DFT (LDA) gives Au3CuSn4 (P2/m, no. 10) a cell volume per atom of 20.9 A^3/atom.